According to r2SCAN+rVV10, the band of the bend of OH bonded to Hf and Sn (mixed with the bend of OH bonded to Si; the higher in wavenumber of 2 such; one mode per cell) at the reacting site after the step Sn-O-H* + HfCl4 → Sn-O-HfCl3* + HCl (earlier: SnCl4 binds at O-H and loses Cl as HCl, then H2O replaces the grafted group's Cl with OH, releasing HCl (three times)) on Q³ α-cristobalite SiO2(101) surface (4.9 SiOH nm⁻²) (in-plane cell area of 1.6 nm²) (remark: such values missed their lab check in r2SCAN+rVV10; the product may have lower forms) has a band position (harmonic approximation) of 864 cm-1.